DFT results

rev-vdW-DF2 run on Ir(acac)3* → Ir(acac)2* + acac* on Zn-precovered Ir(111) (15.5 Zn/nm²), 1.61 nm² cell, acac: acetylacetonate finished: transition-state Ir–O bond length for the bond being broken = 2.23 angstrom, absolute value of the transition-state imaginary frequency, frozen slab = 83 cm-1, net QTAIM charge on the adsorbate in the transition state = -0.63 e, ΔE_ZPE‡ for the forward reaction = -0.11 eV